Calculated properties

r2SCAN gives the tetragonal Ti₂Ir (001) surface (space group I4/mmm) (half a layer of Ir termination above Ti) a surface energy of 2.64 J/m².

r2SCAN+rVV10 gives the monoclinic Zn₄(P₂S₆)₃ (111) surface (space group C2/m) (half a layer of S termination above S (out of ZnS), Zn (out of ZnS), PS, half a layer of S and S) a surface energy of 0.28 J/m².

r2SCAN predicts that the orthorhombic Sc₃P (100) surface (space group Pnma) (Sc termination above P) has a surface energy of 1.62 J/m².

r2SCAN predicts that the Cu3Au-type HfIr₃ (110) surface (half a layer of Ir termination above HfIr) has a surface energy of 2.96 J/m².

r2SCAN gives the (10-1) surface of Sc3SiSe2 (space group C2/c) (ending in Sc over ScSiSe2) a surface energy of 0.68 J/m².

r2SCAN gives the rhombohedral HgGa₄As₄S (112̄0) surface (space group R3m) (HgGa₄As₄S termination above HgGa₄As₄S) a surface energy of 0.60 J/m².

r2SCAN gives the (010) surface of AgAsS (space group Pnma) (ending in half a plane of AgAsS over AgAsS) a surface energy of 0.46 J/m².

r2SCAN predicts that the cubic BaPdSi (100) surface (space group P2₁3) (Si termination above Ba) has a surface energy of 1.01 J/m².

r2SCAN predicts that the (100) surface of β′-AgZn (space group Pm-3m) (ending in half a plane of Zn over Ag) has a surface energy of 1.22 J/m².

r2SCAN predicts that the tetragonal Ni₂MnGa (112) surface (space group I4/mmm) (Ni₂MnGa termination above Ni₂MnGa) has a surface energy of 1.68 J/m².

r2SCAN gives the (100) surface of Cu2MnAl Heusler alloy (space group Fm-3m) (ending in half a plane of Cu over MnAl) a surface energy of 1.94 J/m².

r2SCAN+rVV10 gives the triclinic C₈H₂₄F₆N₇NiP (010) surface (space group P1̄) (2 H termination above H and C₃H) a surface energy of 0.12 J/m².